Compound  System  Functional  Remark  Shortest Si-H bond distance [Å]  Longest Si–H bond [Å]  Shortest Si-N bond distance [Å]  Longest Si–N bond [Å]  Bond length between adsorbate Si and surface W [Å]  Height relative to the topmost heavy atom of the surface before adsorption [Å]
uncovered (110) face of tungsten  Si atom (in C8H21N2Si; bonded to 2 H and 2 N, and to 2 W of the surface) of reacted SiH2(NEt2)2 (split into C8H21N2Si (on W) and H (on W)), θ = 0.67 nm⁻²  r²SCAN+rVV10  other products may be lower  1.70  1.71  1.72  1.85  2.52  2.1